DFT results

amorphous SiO2 with 4.1 OH per nm², reaction O-H* + Hf(NEtMe)4 → O-Hf(NEtMe)3* + HNEtMe (with further changes of bonds; Hf(NEtMe)4 = tetrakis(ethylmethylamido)hafnium), 1.45 nm² cell, gas at 10 Pa | transition-state theory on ωB97M-V//r²SCAN+rVV10 (remark: r2SCAN+rVV10 missed its lab check on sticking probabilities; an upper limit; no saddle was found; one patch of a glass that a learned potential made; other bonds change too; the slab has a lower form) | common logarithm of the net per-site reaction rate in s⁻¹ at 150 °C, competition from other reactions ignored: 4.1 | common logarithm of the net per-site reaction rate in s⁻¹ at 250 °C, competition from other reactions ignored: 4.1 | common logarithm of the net per-site reaction rate in s⁻¹ at 350 °C, competition from other reactions ignored: 4.0 | common logarithm of the net per-site reaction rate in s⁻¹ at 450 °C, competition from other reactions ignored: 4.0
amorphous HfO2 surface bearing 6.7 OH groups per nm², reaction [C2H5O]* + HfI4 → I* + [C2H5O]HfI3 at a full inhibitor layer of ethanol (bound by EtOH + OH* → C2H5O* + H2O; 5.9 per nm²), less one molecule per cell,, cell footprint 1.19 nm², gas pressure set to 10 Pa | transition-state theory on optB88-vdW//r²SCAN+rVV10 (remark: not checked against measurements; a lower path may exist; from a constrained structure, not a true saddle; in the adsorbed product the ligand only bridges to the surface; one patch of a glass that a learned potential made; the top may be a constrained point on the way into the layer; with estimated vibrations) | common logarithm of the net per-site reaction rate in s⁻¹ at 150 °C, competition from other reactions ignored: 0.6 | common logarithm of the net per-site reaction rate in s⁻¹ at 250 °C, competition from other reactions ignored: 0.0 | common logarithm of the net per-site reaction rate in s⁻¹ at 350 °C, competition from other reactions ignored: -0.3
Ru(0001) (clean surface), reaction RuCp2 → C10H9Ru* + H* (by C-H scission; RuCp2 = bis(cyclopentadienyl)ruthenium) at a full inhibitor layer of butanal (bound by butanal → C4H7O* + ½ H2; 3.8 per nm²), cell footprint 1.57 nm², gas pressure set to 10 Pa | transition-state theory on rev-vdW-DF2//r²SCAN+rVV10 (remark: not checked against measurements; assumes that the H is carried off; the inhibitors move aside, over an unknown barrier; with estimated vibrations) | common logarithm of the net per-site reaction rate in s⁻¹ at 150 °C, competition from other reactions ignored: -14.2 | common logarithm of the net per-site reaction rate in s⁻¹ at 250 °C, competition from other reactions ignored: -11.5 | common logarithm of the net per-site reaction rate in s⁻¹ at 350 °C, competition from other reactions ignored: -9.7
Mo(110) (clean surface), reaction Mo(PhEt)2 → Mo(PhEt)* + PhEt* (Mo(PhEt)2 = bis(ethylbenzene)molybdenum), cell footprint 1.12 nm², gas pressure set to 10 Pa | transition-state theory on optB88-vdW//r²SCAN+rVV10 (remark: r2SCAN+rVV10 missed its lab check on sticking probabilities; a higher saddle may lie on the way; a structure isn't fully relaxed; crowded by its periodic images; the adsorbed molecule has a nearly broken bond; the saddle may be that of another motion; with estimated vibrations) | common logarithm of the net per-site reaction rate in s⁻¹ at 150 °C, competition from other reactions ignored: 4.2 | common logarithm of the net per-site reaction rate in s⁻¹ at 250 °C, competition from other reactions ignored: 4.1 | common logarithm of the net per-site reaction rate in s⁻¹ at 350 °C, competition from other reactions ignored: 4.1 | common logarithm of the net per-site reaction rate in s⁻¹ at 450 °C, competition from other reactions ignored: 4.0